Simulation summary

When the reaction MoF6 → MoF6* (between the inhibitors) at a full inhibitor layer of butanal (bound by butanal → C4H7O* + ½ H2; 5.6 per nm²) on bare TiN(100) (1.78 nm² cell) is calculated with optB88-vdW//r2SCAN+rVV10 (remark: not checked against measurements; the adsorbed precursor is ionized, so this holds only at about one per cell; the top may be a constrained point on the way into the layer), the activation barrier (from the adsorbed state) is 0.70 eV.
When the fragmentation of adsorbed W(CO)₃ into W(CO)₂ and CO adspecies on Si-terminated t-WSi₂(112) is calculated with rev-vdW-DF2 (remark: this method missed its lab check), the activation barrier from the adsorbed reactant is 0.75 eV.
We ran r2SCAN+rVV10//rev-vdW-DF2 on the reaction RuO2* → RuO* + O* on Al-terminated RuAl(100) precovered with 20.5 O per nm² (lateral cell area: 1.07 nm²) (remark: the same calculation in rev-vdW-DF2 missed its lab check on clean surfaces' barriers; the layer has a lower arrangement that the search missed; the surface itself rearranges; the layer rearranges into a higher form than its reference, and a lower one may exist; may include a further rebuilding of the surface; no saddle, and the path may rise further) and found that its energy of the proposed path's top relative to the gas-phase reactant is -0.42 eV.
When the CH₂CO* + O* → CHCO* + OH* step on the (111) surface of Pt is calculated with harmonic transition-state theory on RPBE//rev-vdW-DF2, the log10 of the forward rate constant in s⁻¹ (200 °C, per site at unit coverages) is 0.7, the log10 of the forward rate constant in s⁻¹ (300 °C, per site at unit coverages) is 2.8, the log10 of the forward rate constant in s⁻¹ (400 °C, per site at unit coverages) is 4.4 and the log10 of the backward rate constant in s⁻¹ (300 °C, per site at unit coverages) is 2.5.
When the etch step CCl4(g) → CCl3 (near the surface, with no covalent bond to it) + Cl (on 1 Hf), where the CCl3 is held as a cation (CCl4 breaking its C-Cl bond) on pristine amorphous HfO₂ surface (A = 1.19 nm² per surface cell) is calculated with r2SCAN+rVV10 (remark: one patch of a glass that a learned potential made), the zero-point correction to the activation barrier (from the adsorbed state) is -0.01 eV, the zero-point correction to the transition-state energy (relative to the separated reactants) is 0.01 eV, the zero-point correction to the adsorption energy before reaction is 0.02 eV and the zero-point correction to the reaction energy (from the separated reactants to the product) is 0.03 eV.
We ran HSE06 ΔSCF on r2SCAN+rVV10 geometries on a surface Al atom (bonded to 4 O, and to O of the adsorbate; 2.4 Å below the adsorbate-free surface's top heavy atom) beside reacted CO2 (turned into CHO3 (with OH from the slab, on Al)) on amorphous Al₂O₃ with 7.2 OH groups/nm² (adsorbate coverage of 0.90 per nm²) (remark: one small patch, and a learned potential made the glass; the surface is metastable, as it has a lower form; its calibration, in a metal, may not carry over; other products may be lower) and found that its core-level Al 2p3/2 binding energy (from the vacuum level of the adsorbate-free surface, calibrated to one measured line) is 80.28 eV.
We ran DFT-HSE06 on Hg (space group Im3̄m, No. 229) (cell and coordinates from the r²SCAN meta-GGA) (remark: the lattice has imaginary phonons at 295 K in one or more functionals) and found that its product ρλ of resistivity and mean free path (constant mean free path) is 20.1 ×10⁻¹⁶ Ω m².
When GaN:Ge (P63mc, [Ge] = 2.7×10²¹ cm⁻³, 6.25% of N sites) (without spin-orbit coupling, periodic arrangement of neutral dopant atoms, undoped bulk r2SCAN cell dimensions) is calculated with DFT-r2SCAN (remark: not checked against measurements), the shift of the conduction band edge on doping (aligned at the host's cores) is 0.074 eV, the spectral weight kept by the conduction band edge is 83 %, the share of the conduction band edge on Ge is 1.0 % and the spin splitting of the conduction band edge (minority minus majority) is 0.019 eV.
When the recoil ejection of F from the surface of (2×1)-reconstructed Si(100) surface with one H per dimer atom, of which 6.8 per nm² are then replaced with F (outermost F atom with 1 F-Si bond to the surface, 6.914 eV recoil along the outward surface normal, 1.18 nm² cell, 0 K, single trajectory) is calculated with r2SCAN molecular dynamics, the kinetic energy of the F along the normal (at 6.73 fs) is 5.22 eV, the kinetic energy of the F along the normal (at 14.88 fs) is 3.24 eV, the kinetic energy of the F along the normal (at 25.39 fs) is 1.84 eV, the kinetic energy of the F along the normal (at 36.53 fs) is 1.18 eV, the kinetic energy of the F along the normal (at 53.04 fs) is 0.78 eV and the kinetic energy of the F along the normal (at 72.19 fs) is 0.59 eV.
We ran rev-vdW-DF2 on the elementary step CCHCHCCHC* + * → CHCCHCHC* + C* on Rh(111) (remark: this method missed its lab check) and found that its activation barrier from the adsorbed reactant is 1.34 eV.
We ran r2SCAN+rVV10 on HfO₂, polar orthorhombic Pca21 structure, O sublattice 1.56% vacant with no charge compensation (single-domain (111)-oriented film, 0% biaxial strain, Hf₃₂O₆₃ supercell, axis 1 along the long axis, axis 3 along the polarization referenced to fluorite) and found that its clamped-ion piezoelectric constant e33 is 0.63 C/m², its internal-strain part of the piezoelectric constant e33 is -2.14 C/m² and its clamped-ion elastic constant C33 is 447 GPa.
We ran harmonic transition-state theory on rev-vdW-DF2 on scission of surface-bound CH₃N(CH)CH₃ into surface-bound N(CH₃)₂ and CH on the Al/Ni termination of NiAl(110) (remark: this method missed its lab check on barriers) and found that its log10 of the forward rate constant in s⁻¹ (200 °C) is 5.1, its log10 of the forward rate constant in s⁻¹ (300 °C) is 6.6, its log10 of the forward rate constant in s⁻¹ (400 °C) is 7.7 and its log10 of the backward rate constant in s⁻¹ (300 °C, per site at unit coverages) is 5.2.
When gaseous Ir(OAc) (name: (acetato)iridium) is calculated with ωB97X-D3(BJ) (remark: a ground state's spin is unsure), the shortest Ir-O distance (center to ligand) is 2.053 Å, the longest Ir-O distance (center to ligand) is 2.268 Å and the O-Ir-O angle is 60 degrees.
We ran r2SCAN-D4//ωB97X-D3(BJ) on gaseous PhPO3H2 (name: phenylphosphonic acid) (remark: this method's mean absolute error is over its lab check's limit) and found that its vertical ionization energy is 9.28 eV.
We ran r2SCAN+rVV10//rev-vdW-DF2 on a layer of adsorbed N(CH₃)₂ on the Si-terminated IrSi(011) slab (axes labelled so that b < a < c) (lateral cell area: 1.57 nm²) (remark: not checked against measurements) and found that its mean formation energy per adsorbate (0.6 per nm², against CH4(g), NH3(g) and H2(g)) is 0.83 eV, its mean formation energy per adsorbate (1.3 per nm², against CH4(g), NH3(g) and H2(g)) is 0.85 eV, its mean formation energy per adsorbate (1.9 per nm², against CH4(g), NH3(g) and H2(g)) is 0.84 eV, its mean formation energy per adsorbate (2.5 per nm², against CH4(g), NH3(g) and H2(g)) is 0.84 eV, its mean formation energy per adsorbate (3.2 per nm², against CH4(g), NH3(g) and H2(g)) is 0.85 eV and its mean formation energy per adsorbate (3.8 per nm², against CH4(g), NH3(g) and H2(g)) is 0.87 eV.
We ran HSEsol on an Al substitutional on Si in sinoite (Si₂N₂O) (lowest-energy configuration for each charge state) (remark: not checked against measurements) and found that its lowest principal value of the elastic dipole (positive if it expands the crystal) (charge -1, Fermi level at the valence band top) is 5.6 eV, its middle principal value of the elastic dipole (positive if it expands the crystal) (charge -1, Fermi level at the valence band top) is 7.9 eV and its highest principal value of the elastic dipole (positive if it expands the crystal) (charge -1, Fermi level at the valence band top) is 10.0 eV.
We ran transition-state theory on optB88-vdW//r2SCAN+rVV10 (no better than guessing on published processes) on the initial uptake of methylsilane with no inhibitor on (100)-oriented Ge substrate (2×1, every dimer atom bonded to one H) relative to an amorphous SiO₂ substrate (4.1 OH/nm²) (precursor pressure of 10 Pa) (remark: r2SCAN+rVV10 missed its lab check on sticking probabilities; first steps on ideal surfaces, not a film's selectivity; one patch of a glass that a learned potential made; the slab has a lower form; this approach missed its lab check on selectivity) and found that its log10 of the uptake rate on H-terminated Ge over that on SiO2 (400 °C) is -2.1, its log10 of the uptake rate on H-terminated Ge over that on SiO2 (500 °C) is -1.7 and its log10 of the uptake rate on H-terminated Ge over that on SiO2 (600 °C) is -1.4.
When SiH4 adsorbed on Ni-terminated δ-Ni2Si(100) (axes b < a < c) precovered with 1.9 (EtCp) per nm² (1.57 nm² cell) is calculated with r2SCAN+rVV10//rev-vdW-DF2 (remark: the same calculation in rev-vdW-DF2 missed its lab check on clean surfaces; it may split as it lands; the clean surface's cell may differ in width), the change in adsorption energy from the clean surface (positive if weaker) is 0.50 eV.
When gaseous Sb(vinyl)Cl2 (name: dichloro(vinyl)antimony) is calculated with binary-encounter-Bethe (BEB) theory on Hartree-Fock orbitals with an ωB97M-V threshold (remark: not checked against measurements), the total electron-impact ionization cross section at 70 eV is 14.9 Å², the total electron-impact ionization cross section at 100 eV is 14.2 Å², the total electron-impact ionization cross section at 200 eV is 10.9 Å², the total electron-impact ionization cross section at 500 eV is 6.19 Å² and the total electron-impact ionization cross section at 1000 eV is 3.70 Å².
We ran dielectric-dependent range-separated hybrid r2SCAN on Cd on B's site in free-standing monolayer h-BN (remark: the conduction band edge is a weakly bound state; such values missed their lab check) and found that its transition level below conduction band (+1/0) is 6.43 eV and its transition level below conduction band (0/-1) is 4.24 eV.
We ran r2SCAN+rVV10 on one Ar atom in a-C:H with a hydrogen content of 36 at.% (simulation cell C₉₆H₅₄) (at the diffusion bottleneck of one model cell, within a ring of 27 carbon atoms, centred 1.47 Å from the nearest atom of the undistorted glass, with a closest contact of 2.23 Å between Ar and H) (remark: the glass is a bond-switching model) and found that its length of the hop over the barrier is 6.5 Å, its largest net move of an atom of the glass in the hop over the barrier is 0.2 Å, its barrier of that single hop from its shallower side (at coarser settings) is 1.51 eV and its barrier of that single hop from its deeper side (at coarser settings) is 1.83 eV.
We ran unimolecular rate theory on r2SCAN-D4//PBE0-D3(BJ) on gaseous SiI3OH (10 Pa diluted in 100 Pa N₂) (remark: the same calculation in ωB97M-V missed its lab check on main-group rates) and found that its log10 of the total one-step unimolecular decomposition rate in s⁻¹ (100 °C) is -17.0, its log10 of the total one-step unimolecular decomposition rate in s⁻¹ (200 °C) is -10.7, its log10 of the total one-step unimolecular decomposition rate in s⁻¹ (300 °C) is -6.5, its log10 of the total one-step unimolecular decomposition rate in s⁻¹ (400 °C) is -3.6 and its temperature at which the total one-step unimolecular decomposition rate reaches 0.01 s⁻¹ is 475 °C.
When the elementary step Me-amd_ads + CH₃OH_ads → HMe-amd_ads + CH₃O_ads on the (101̄5) facet of Ru (HMe-amd: N,N'-dimethylacetamidine, Me-amd: N,N'-dimethylacetamidinate) is calculated with optB88-vdW//rev-vdW-DF2 (remark: not checked against measurements), the reaction energy (each species adsorbed separately) is -0.38 eV.
When an O atom (bonded to 2 In and 1 Ga; 3.88 Å from the defect) at an O vacancy (charge 0; the missing O was bonded to 1 In, 1 Ga and 1 Zn; nearest metals Ga at 1.5 Å, Zn at 1.7 Å, In at 2.4 Å, Zn at 3.2 Å and In at 3.7 Å) in amorphous In-Ga-Zn-O (In:Ga:Zn = 5:1:6) is calculated with DFT-r2SCAN (remark: such values missed their lab check; a learned potential made the glass), the quadrupole coupling C_Q of ¹⁷O is 4.79 MHz and the field-gradient asymmetry η is 0.49.